First-principles data

- gas-phase reaction cyclo[C(CH3)CH2CH2CHCHCH] → cyclo[C(CH3)CHCH2CHCHCH] + H: a collision-limit estimate on CCSD(T)//PBE0-D3(BJ) with Lindemann falloff (remark: not checked against measurements) log k upper limit (base 10, k in s⁻¹) at 300 °C and 100 Pa N₂ -12.7
- CaCu₂Si₂ (I4/mmm): GGA-PBEsol (remark: not checked against measurements) total Fermi surface area, summed over both spins 25.4 Å⁻², mean Fermi velocity v_F 8.53 ×10⁵ m/s, density of states at the Fermi level 0.298 states/(eV atom)
- clean C54-TiSi₂(001), bis(cyclopentadienyl)dimethylhafnium adsorbed, surface cell area 1.57 nm², p = 10 Pa: transition-state theory on optB88-vdW//r2SCAN+rVV10 (remark: not checked against measurements; a lower, reacted state exists; the slab has a lower form) log10(θ) at adsorption-desorption equilibrium for the intact molecule, 250 °C, reactions ignored -0.8
- amorphous Ta₂O₅ with 4.7 OH/nm², tetrakis(dimethylamido)hafnium adsorbed on a full inhibitor layer of ethanol (bound by EtOH + OH* → C2H5O* + H2O; 4.7 per nm²), less one molecule per cell,, surface cell area 1.27 nm², p = 10 Pa: transition-state theory on r2SCAN+rVV10 (remark: not checked against measurements; one patch of a glass that a learned potential made; the slab has a lower form; with estimated vibrations) log10(θ) at adsorption-desorption equilibrium for the intact molecule, 250 °C, reactions ignored -3.2
- MgCp2 adsorbed on Si(111), with one H on each top Si atom, molecular adsorption, coverage 0.87 nm⁻²: RPBE-D3//r2SCAN+rVV10 (remark: not checked against measurements) E_ads (negative for stable adsorption) -0.38 eV
- cation-codoped polar orthorhombic HfO₂ containing In (12.5% of cation sites) and Ta (12.5% of cation sites), cell and ions relaxed to zero stress, single Hf₂₄In₄Ta₄O₆₄ SQS cell: DFT-LDA (remark: not checked against measurements) bulk modulus (Voigt–Reuss–Hill average) 222 GPa, shear modulus (Voigt–Reuss–Hill average) 112 GPa
- Al(CH₃CH(CH₂)CH₃)2(acac)/Al₃Sc(111) (Al/Sc-terminated), acac: acetylacetonate: rev-vdW-DF2 (remark: this method missed its lab check) adsorption energy (negative values indicate binding) -1.61 eV, formation energy ΔE_f with respect to solid aluminum and gaseous CH₄, H₂O and H₂ 6.93 eV
- gaseous RuCl3Br⁻, quartet, anion of: bromotrichlororuthenium: ωB97X-D3(BJ) Hirshfeld charge on Ru 0.36 e, Hirshfeld charge q(Cl) per atom -0.34 e, Hirshfeld charge on Br -0.34 e, net Hirshfeld spin population at the Ru site 2.45, Hirshfeld spin population on each Cl atom 0.14, net Hirshfeld spin population at the Br site 0.12
- the reaction cyclo[C(CCH)CCHCHCH]* → cyclo[C(CC)CCHCHCH]* + H* on Al/Ir-terminated IrAl(110): r2SCAN+rVV10//rev-vdW-DF2 (remark: not checked against measurements) reaction energy at infinite separation of the adsorbed species 0.30 eV
- cation-codoped polar orthorhombic Hf₀.₅Zr₀.₅O₂ containing Ge (6.25% of cation sites) and Ti (6.25% of cation sites), mechanically free, single Hf₁₄Zr₁₄Ge₂Ti₂O₆₄ SQS, monodomain, long axis as 1, polarization as 3, sign of P taken from the fluorite reference: DFT-LDA (remark: not checked against measurements; uncertain, as one strain is very soft) 31 component of the piezoelectric strain tensor d -5.8 pm/V, 32 component of the piezoelectric strain tensor d -2.7 pm/V, 15 component of the piezoelectric strain tensor d -5.1 pm/V, 24 component of the piezoelectric strain tensor d 11.5 pm/V
- α-cristobalite SiO₂(101) with 4.9 Q3 silanols (single Si-OH) per nm², reaction O-SiH2I* + H2O → O-SiH2(OH)* + HI (co-reactant's ligand exchange; following O-H* + SiH2I2 → O-SiH2I* + HI; the grafted Si is bonded to one O of the surface), surface cell area 1.63 nm²: r2SCAN+rVV10 (remark: not checked against measurements) reactant adsorption energy (negative if bound) -0.74 eV, reaction energy after desorption of the gaseous product, relative to the separated reactants -0.46 eV, reaction energy ΔE, separated reactants → adsorbed products (before desorption) -0.75 eV, desorption energy E_des (gaseous product) 0.29 eV
- Ru(0001) (clean surface), reaction [C6H17N2Si]* + Hf(NMe2)4 → NMe2* + [C6H17N2Si]Hf(NMe2)3* (Hf(NMe2)4 = tetrakis(dimethylamido)hafnium) at a full inhibitor layer of bis(dimethylamino)dimethylsilane (bound by SiMe2(NMe2)2 → SiC6H17N2* + ½ H2; 1.9 per nm²), surface cell area 1.57 nm², p = 10 Pa: transition-state theory on optB88-vdW//r2SCAN+rVV10 (remark: not checked against measurements; from a constrained structure, not a true saddle; with estimated vibrations) log k (base 10, k in s⁻¹) for the surface reaction from the adsorbed state at 250 °C -15.6